Simulation summary

* a-InGaZnO (In:Ga:Zn = 2:1:3), O atom (bonded to 2 In and 1 Zn; 3.27 Å from the defect) at an O vacancy holding one H (charge +1; as H on metal; the missing O was bonded to 4 In; nearest metals In at 2.1 Å, In at 2.2 Å, In at 2.4 Å, In at 2.7 Å and Zn at 3.0 Å): HSE06 on r2SCAN geometries (remark: such values missed their lab check; a learned potential made the glass) quadrupole coupling C_Q of ¹⁷O 4.81 MHz